DFT results

According to DFT (PBEsol), amorphous Ni72Al18C10 (melt-quenched, begun with parallel moments) (remark: some light atoms bonded to each other; a learned potential made the glass) has a gravimetric density of 7.53 g/cm3.

At the HSE06 on r2SCAN geometries level, a hydroxyl's H at an O vacancy holding two H (charge +2) in non-crystalline In-Ga oxide of metal composition In:Ga = 3:1 (remark: such values missed their lab check, which had only other elements; a learned potential made the glass; some sites include a lasting rearrangement of the glass) shows an unsigned quadrupolar coupling C_Q of the ²H nucleus, average of 8 sites of 0.230 MHz, a ²H C_Q magnitude (min. of 8 sites) of 0.152 MHz, a highest absolute value of C_Q(²H) across 8 sites of 0.291 MHz, a SD (1σ) of abs(C_Q) for ²H over 8 sites of 0.049 MHz, a ²H C_Q magnitude (mean of the 4 sites on O bonded to 2 In and 1 Ga) of 0.245 MHz and an average absolute quadrupolar coupling constant C_Q of H-2, 3 sites with its O bonded to 3 In of 0.215 MHz.